With r²SCAN, we obtain for a complex of N incorporated on the O sublattice and F incorporated on the O sublattice in bixbyite diindium trioxide (defect charge of 0) (remark: such values missed their lab check, which had only other elements) an In 3d binding energy shift relative to defect-free bulk in the initial-state approximation (single atom 1.7 Å from the defect centre) of -0.01 eV, an In 3d binding energy shift relative to defect-free bulk in the initial-state approximation (single atom 1.8 Å from the defect centre) of -0.03 eV, an initial-state chemical shift of the In 3d binding energy with respect to the defect-free host, averaged over 2 atoms located 3.1 Å from the center of the defect of -0.21 eV, an In 3d binding energy shift relative to defect-free bulk in the initial-state approximation (single atom 3.2 Å from the defect centre) of 0.29 eV and an In 3d binding energy shift relative to defect-free bulk in the initial-state approximation (single atom 3.3 Å from the defect centre) of 0.31 eV.

Calculations on Hf on In's site next to a vacancy of In in InGaZnO4 (P2/m) (Ga and Zn ordered in rows, charge -2, on the In site with 6 O at 2.15 to 2.21 Å and the In site with 6 O at 2.17 to 2.23 Å) with r²SCAN (remark: such values missed their lab check, which had only other elements) yield an initial-state In 3d BE shift vs. pristine bulk (one atom at 2.8 Å from the defect center, lower-valued of 2 distinct environments there) of -0.67 eV, an In 3d BE shift vs. defect-free bulk in the initial-state approximation (single atom 2.8 Å from the defect centre, higher-valued of 2 environments at this distance) of -0.57 eV, an In 3d binding energy shift relative to defect-free bulk in the initial-state approximation (single atom 4.2 Å from the defect centre) of -0.83 eV, an In 3d binding energy shift relative to defect-free bulk in the initial-state approximation (single atom 4.3 Å from the defect centre) of -0.96 eV and an In 3d binding energy shift relative to defect-free bulk in the initial-state approximation (single atom 4.8 Å from the defect centre) of -0.97 eV.